Crystal & Theory & Remark & Reaction energy at infinite separation of the adsorbed species [eV] \\
\hline
CHCHCHCHCH* → CHCHCH* + C2H2* on Co/Si-terminated CoSi2(110) & rev-vdW-DF2 & not checked against measurements & -0.95 \\